First-principles data

| crystal | symmetry | method | result | observed |
|---|---|---|---|---|
| Sr-åkermanite (MgO$_{7}$Si$_{2}$Sr$_{2}$) | #113 | r2SCAN | E$_{form}$ -3.25 eV atom⁻¹ | formation enthalpy -921.74 kcal/mol (298 K) |
| Ag2BiGa2Al7S16 | C2 | HSE06 | theoretical band-gap energy 1.91 eV | - |